Calculated properties

compound & case & theory & remark & result \\
\hline
bare (110) face of tungsten & tetrakis(dimethylamido)hafnium adsorbed on a full inhibitor layer of 2,2,6,6-tetramethyl-3,5-heptanedione (enol) (bound by Hthd → C11H19O2* + ½ H2; 1.3 per nm²), less one molecule per cell,, A = 1.48 nm², P = 10 Pa & transition-state theory on r2SCAN+rVV10 & not checked against measurements; with estimated vibrations & common logarithm of the fraction of sites occupied by the intact molecule at equilibrium at 250 °C, disregarding reactions 0.0 \\
bare MgO(100) & surface O atom (bonded to H and 5 Mg; donating 2 H bonds to O; 0.1 Å above the adsorbate-free surface's top heavy atom) beside reacted HCOOH (split into CHO2 (on Mg) and H (on O)), coverage 0.71 per nm² & r2SCAN on r2SCAN+rVV10 geometries & other products may be lower & O Bader charge (ground state) -1.59 e; atoms-in-molecules (AIM) charge on O with the core vacancy present and its charge counted -0.97 e \\